Computed values

DFT-PBEsol gives a neutral As vacancy (site 3 of 3) in Ga6Al2As3Sb5 [Pm] (32-atom cell) a theoretical ε(lowest unoccupied) − ε(highest occupied) of 0.000 eV. DFT (LDA) gives an ultrathin sheet of indium monotelluride [R3̄m] (3 layers) a conduction band minimum below the vacuum level of 4.32 eV. DFT-PBEsol gives the (100) surface of CuTa2O6 [Imm2] (5.7 Å film) a workfunction of 6.21 eV. PET-MAD-S 1.6 (machine-learned potential) gives a neutral native Pt interstitial in zirconium platinum arsenide (ZrPt₅As) [P4/mmm] (28-atom cell, from the pure elements) a formation enthalpy of 2.00 eV. N12 predicts that the Pd-Ag compound PdAg₈ [I4/mmm] has a theoretical energy band gap of 0.00 eV. HISS gives the (110) surface plane of Fe-Pt-Pd compound Fe₂PtPd [P4/mmm] (3.8 Å film) a theoretical energy band gap of 0.00 eV. DFT-HSE06 gives the (0001) surface plane of palladium tin selenide (Pd₂SnSe₃) [P3̄m1] (10.0 Å film) a theoretical energy band gap of 0.00 eV. DFT-HSE06 gives the Ta-Ru compound TaRu₃ [P6₃/mmc] a density of states within about 0.4 eV of the Fermi energy of 0.794 states/eV per atom. DFT-HSE06 gives a (101) thin film of La-Y-Au compound LaYAu₄ (about 10 Å thick, with Cu for the outermost Au) a density of states within about 0.2 eV of the Fermi energy of 0.517 states/eV per atom. DFT-PBEsol gives neutral interstitial O in hafnium niobium boride (HfNb₂B₄) [Immm] (35-atom cell) a density of states within about 0.4 eV of the Fermi energy of 0.194 states/eV per atom. DFT-PBEsol predicts that the (112̄0) surface plane of Ti-Co-Al compound Ti₂CoAl [R3m] (4.3 Å film) has a workfunction of 3.74 eV. DFT-r2SCAN gives Ga substituting for Sn in La-Sn-Bi compound La₆SnBi [P4/mmm] (1 in 4) a lattice parameter along the a axis of 5.041 angstrom, a unit-cell edge length c of 10.10 angstrom, an average of the 12 shortest interatomic distances from the doping site of 3.497 angstrom and a volumetric strain based on volume per atom of -0.704 %. HSEsol gives O substituting for S (3-fold site) in K2SrZn2S4 [C2/m] (1 in 24) a theoretical max. energy gap near EF of 2.967 eV and a theoretical ε(lowest unoccupied) − ε(highest occupied) of 2.967 eV. DFT-HSE06 gives the Mo-Ru-Co compound MoRu₂Co [P6̄m2] (remark: doubtful: the run may have ended in a false, metastable or unconverged electronic or spin state) a max. atomic spin moment ms of 2.238 μB. DFT-PBEsol predicts that a neutral Fe vacancy in manganese zinc iron oxide (MnZnFe₄O₈) [F4̄3m] (28-atom cell) has a density of states within about 0.4 eV of the Fermi energy of 0.737 states/eV per atom, a spin polarization around the Fermi energy of -60.61 %, a total magnetic moment per cell of 19.72 μB and a max. atomic spin moment ms of 3.481 μB. rev-vdW-DF2 gives Ta2NbMoSe8 [P-6m2] a density of states within about 0.4 eV of the Fermi energy of 0.548 states/eV per atom. DFT-PBEsol gives a neutral Rh vacancy in Ta-Rh-Ni compound TaRh₂Ni [P4/mmm] (32-atom cell) a density of states within about 0.4 eV of the Fermi energy of 0.637 states/eV per atom. MGGAC gives Mo2SSe2Te [C2/m] a theoretical energy band gap of 0.80 eV. SevenNet-l3i5 (machine-learned potential) gives the Ti-Co-Cu compound Ti₅Co₄Cu [P4/mmm] a V/N of 13.3 Å³/atom. DFT-r2SCAN gives the (010) CuBaSbSe₃ surface [P2₁/m] (4.1 Å film) a valence band maximum below the vacuum level of 4.58 eV. r2SCAN+rVV10 predicts that a neutral Ge-on-Ir antisite (site 1 of 3) in La2Ir4ZnGe3 [P-4m2] (30-atom cell, from the pure elements) has a formation enthalpy of 1.74 eV. HSE06+D3(BJ) gives niobium diselenide [P6₃/mmc] a density of states within about 0.4 eV of the Fermi energy of 0.478 states/eV per atom. DFT-HSE06 gives the (100) ordered Cd₀.₄Zn₀.₆S₀.₆Se₀.₄ surface [Imm2] (7.9 Å film) a mean nearest-neighbour distance of 2.382 angstrom, a film thickness (nucleus to nucleus) of 6.493 angstrom and a min. internuclear distance of 2.292 angstrom. DFT-r2SCAN predicts that Ga substituting for Hg in CdHgZn2Te4 [P-4m2] (1 in 4) has a substitution energy of 0.47 eV. DFT-r2SCAN gives the (101̄1) surface plane of Ru-Ni-Cu compound RuNi₂Cu₂ [R3̄m] (4.4 Å film) a workfunction of 4.66 eV. DFT-r2SCAN gives a neutral native N interstitial in ordered Hf₀.₁₂₅Ti₀.₈₇₅N [Cmmm] (32-atom cell) a largest host-atom relaxation distance of 0.655 angstrom. r2SCAN+D4 predicts that N substituting for O in rubidium silver oxide (RbAgO₂) [Cmcm] (1 in 16) has a total magnetic moment per cell of 1 μB and a max. atomic spin moment ms of 0.768 μB. HLE17 predicts that Se substituting for Cl (6-fold site) in cesium indium chloride (Cs₂InCl₅) [P4/mmm] (1 in 20) has a total magnetic moment per cell of 1 μB and a max. atomic spin moment ms of 0.557 μB. SevenNet-l3i5 (machine-learned potential) gives ordered BaTa₂.₅Nb₁.₅O₆ [Fmmm] an enthalpy of formation of -2.40 eV/atom. DFT-PBEsol predicts that the (11-20) surface of LaIrSbO6 [P312] (7.9 Å film) has a density of states within about 0.2 eV of the Fermi energy of 0.262 states/eV per atom, a spin polarization around the Fermi energy of -56.62 % and a max. atomic spin moment ms of 0.490 μB. r2SCAN+D3(BJ) predicts that Zr₃S₂Se₃Te [Cm] has a V/N of 25.9 Å³/atom. DFT-HSE06 predicts that Mg substituting for Si in FeB-type titanium monosilicide (25% Mg) has a density of states within about 0.4 eV of the Fermi energy of 0.491 states/eV per atom.